compound & symmetry & system & functional & remark & result \\
\hline
cubic Cl6 K1 V1 & F-43m & uniaxial [111] strain of -2% & HSE06 & doubtful & electron effective mass m* 2.22 m_0 \\
rhombohedral N8 Ti3 Y5 & R-3m & lattice parameters set to Y5Zr3N8 values & PBEsol+DMFT & - & largest persistent d-electron local moment in the paramagnet 0.139 μB; largest equal-time local magnetic moment of any d shell 1.373 μB; effective mass enhancement 1.182 \\
GeClF3 & Cmc21 & at 3 GPa & r2SCAN+rVV10 & doubtful & reciprocal of the direction-averaged inverse hole effective mass 2.631 m_0 \\
CdTiO3 & P-1 & on the lattice of CuTiO3 & PBEsol & doubtful & electron effective mass m* 1.25 m_0 \\